formula, space group, method, remark, result
BrSSc, P3m1, r²SCAN+rVV10, -, heat of formation -2.05 eV per atom
AsClTe, P3m1, r²SCAN+rVV10, -, heat of formation -0.41 eV per atom
Cr3H2O6, C2/m, r2SCAN, -, maximum atomic magnetic moment μ_max 2.21 μ_B; magnetic polarization J 1.00 T; magnitude of the spin polarization at the Fermi level 100 %; ferromagnetic stabilization energy relative to the lowest competing magnetic order 5 meV per magnetic atom
I3N2NaSr4, R3m, HSE06, -, calculated band-gap energy 2.70 eV
Zr2PtC, P63/mmc, r2SCAN, -, magnetic moment 0.00 Bohr magnetons per atom
FLuMgO2, P6_3/mmc, HSE06, -, average volume per atom 12.5 Å3/atom
NaPSr, P-62m, the Wannier-Mott model (on r²SCAN's masses and permittivity), by the Wannier-Mott model, calculated electron–hole binding energy counted in the optical gap E_opt 0.05 eV
Al3Pt5, Cmmm, PBE, -, average volume per atom 14.9 Å3/atom
NbS, Pnma, PBE, -, shear elastic modulus 73 GPa; Young's modulus 187 GPa
ZrNiBi, F-43m, r2SCAN, -, magnetic moment 0.00 Bohr magnetons per atom
AsCuKO4, I-4, r2SCAN, -, calculated band-gap energy 1.23 eV
NaNpO3, Im-3, r2SCAN, -, maximum atomic magnetic moment μ_max 1.84 μ_B; magnetic polarization J 0.33 T; ferromagnetic stabilization energy relative to the lowest competing magnetic order 16 meV per magnetic atom
CoScSi2, Pnma, PBE, -, average volume per atom 14.1 Å3/atom
Au4BaU, P6/mmm, PBE, -, average volume per atom 25.9 Å3/atom
Lu6O18Sc5Tl, P1, HSE06, -, magnetic moment 0.00 Bohr magnetons per atom
Cl3H3NP, Cm, r2SCAN, -, calculated min. direct gap 3.85 eV
GeS2Zn, P6_3mc, HSE06, -, calculated band-gap energy 2.01 eV
IMoS, F-43m, r²SCAN+rVV10, -, "minimum directional electron effective mass 0.70 m_e; m*_e along the heaviest axis 0.70 m_e; m*_DOS,e 1.42 m_e; vertical energy gap from the conduction band edge to the next band up 0.62 eV; minimum energy separation to the next conduction band for states near the CBM 0.54 eV; minimum eigenvalue of the hole effective-mass tensor 5.69 m_e"
Ni2Si2TiV, Pmn2_1, r2SCAN, -, shear elastic modulus 106 GPa; Young's modulus 268 GPa
IrLi3O6Sc, C2, r2SCAN, -, calculated min. direct gap 0.71 eV
CaMgO4Zr, Pmc2_1, r2SCAN, -, average volume per atom 11.7 Å3/atom
Ni2O6RuSc, R3, r²SCAN+U, -, volumetric mass density 5.67 g/cm3; E_compound − E_competing phases 2 meV/atom
Cl3IrTe6, R-3c, r²SCAN+rVV10, -, volumetric mass density 6.06 g/cm3; E_compound − E_competing phases -18 meV/atom; cohesive energy 3.11 eV per atom
VTcBr2Cl4, C2, r²SCAN+U+rVV10, -, heat of formation -1.10 eV per atom